DFT results

orthorhombic BiCu (Pmma, No. 51), +2% biaxial strain in the (001) plane
functional: DFT-LDA
remark: doubtful
electronic DOS in a window of about ±0.2 eV centered on the Fermi energy: 0.361 states/eV per atom